Simulation summary

crystal & space group & functional & result \\
\hline
Al$_2$In$_3$Hf$_3$ & P-62m & r²SCAN & calculated SOC-corrected band gap 0.00 eV \\
mullite-type Al$_2$Ga$_2$Bi$_2$O$_9$ & - & r²SCAN & shear modulus 66.3 GPa; Young's modulus of elasticity 166 GPa; Poisson ratio 0.25; density 6.64 g cm⁻³; K 109 GPa; universal elastic anisotropy index 0.31 \\
Nd₃AgSiS₇ & P6₃ & r²SCAN & energy separation between the two highest valence bands 0.00 eV \\
SrMn4O8 & R-3m & HSE & calculated E$_{gap}$ 0.65 eV \\